First-principles data

compound	symmetry	method	volume [Å³/atom]
AlNb4PtTa2	Pmmm, #47	r²SCAN	17.3
InMgRh	Fdd2, #43	r²SCAN	17.1